Simulation summary

crystal	space group	theory	remark	result
MgGa2Se4	P-42m	PET-OMAD-S (machine-learned potential)	-	G_VRH 19.64 GPa; aggregate Young's modulus Y (VRH) 50.61 GPa; second-order elastic constant C11 61.45 GPa; second-order elastic constant C12 43.03 GPa; second-order elastic constant C13 26.35 GPa; second-order elastic constant C33 51.70 GPa
ZnGa2GeO6	P-3m1	MACE-MPA-0+D3(BJ) (machine-learned potential)	-	G_VRH 43.04 GPa; aggregate Young's modulus Y (VRH) 109.8 GPa; second-order elastic constant C11 232.9 GPa; second-order elastic constant C12 116.7 GPa; second-order elastic constant C13 35.84 GPa; second-order elastic constant C33 67.64 GPa
Sn5S3Te2	C2/m	SevenNet-l3i5 (machine-learned potential)	-	G_VRH 21.40 GPa; aggregate Young's modulus Y (VRH) 55.86 GPa; Poisson's ratio (Hill) 0.305; aggregate compressional wave velocity VP 3.664 km/s; S-wave velocity of the polycrystalline material 1.941 km/s; elastic Debye temperature θD 213.7 K
Ag2InGaO4	Pnnm	PET-MAD-S 1.6+D3(BJ) (machine-learned potential)	-	G_VRH 35.92 GPa; aggregate Young's modulus Y (VRH) 99.06 GPa; Poisson's ratio (Hill) 0.379; aggregate compressional wave velocity VP 5.011 km/s; S-wave velocity of the polycrystalline material 2.212 km/s; elastic Debye temperature θD 315.1 K
Mo6PtGa	Pm-3	PET-OMat-S (machine-learned potential)	-	G_VRH 83.44 GPa; aggregate Young's modulus Y (VRH) 222.5 GPa; second-order elastic constant C11 374.8 GPa; second-order elastic constant C12 145.7 GPa; second-order elastic constant C44 67.35 GPa; Poisson's ratio (Hill) 0.333
Ba3Mg2CdO6	C2	PBEsol	-	G_VRH 32.43 GPa; aggregate Young's modulus Y (VRH) 85.84 GPa; ω_max(Γ) of the simulation cell 613.8 cm⁻¹; ΔE_mix vs. P3121 BaMgO2 and P3121 BaCdO2 0.349 meV/atom; Poisson's ratio (Hill) 0.324; aggregate compressional wave velocity VP 4.838 km/s
strontium tellurate (SrTeO4)	R-3m	MACE-MPA-0 (machine-learned potential)	doubtful: the cell is unstable against strain in DFT	G_VRH 38.97 GPa; aggregate Young's modulus Y (VRH) 105.1 GPa; second-order elastic constant C11 158.7 GPa; second-order elastic constant C12 126.1 GPa; second-order elastic constant C13 70.00 GPa; second-order elastic constant C33 191.2 GPa
TaNbBi2	Pmm2	PET-MAD-S 1.6 (machine-learned potential)	-	G_VRH 65.40 GPa; aggregate Young's modulus Y (VRH) 166.8 GPa; Poisson's ratio (Hill) 0.275; aggregate compressional wave velocity VP 4.102 km/s; S-wave velocity of the polycrystalline material 2.284 km/s; elastic Debye temperature θD 266.6 K
SrMgInZn	R3m	MACE-MPA-0 (machine-learned potential)	-	G_VRH 16.49 GPa; aggregate Young's modulus Y (VRH) 40.85 GPa; second-order elastic constant C11 56.35 GPa; second-order elastic constant C12 19.59 GPa; second-order elastic constant C13 13.69 GPa; second-order elastic constant C33 35.68 GPa
CrVO4-type indium orthophosphate	Cmcm	PBEsol	-	G_VRH 53.57 GPa; aggregate Young's modulus Y (VRH) 135.2 GPa; Poisson's ratio (Hill) 0.262; aggregate compressional wave velocity VP 5.905 km/s; S-wave velocity of the polycrystalline material 3.356 km/s
Nb3HfCN3	P4mm	MACE-MPA-0 (machine-learned potential)	-	G_VRH 105.8 GPa; aggregate Young's modulus Y (VRH) 284.5 GPa; second-order elastic constant C11 488.7 GPa; second-order elastic constant C12 304.9 GPa; second-order elastic constant C13 174.9 GPa; second-order elastic constant C33 470.5 GPa
MgHgTe2	C2/m	MACE-MPA-0 (machine-learned potential)	-	G_VRH 9.33 GPa; aggregate Young's modulus Y (VRH) 24.91 GPa; Poisson's ratio (Hill) 0.335; aggregate compressional wave velocity VP 2.436 km/s; S-wave velocity of the polycrystalline material 1.214 km/s; elastic Debye temperature θD 128.4 K